First-principles data

- V_O–H pair near the orthorhombic HfO₂(100)/amorphous SiO₂ heterointerface, 0.7 Å into the orthorhombic HfO2 from interface 1: TASK (remark: one site in one model; the passivant doesn't stay bonded at the defect; the defect moves or rebonds away from this site; its depth differs with its charge; the same calculation in HSE06 missed its lab check) trap energy above the o-HfO₂ valence band maximum, +3/+1 transition 3.35 eV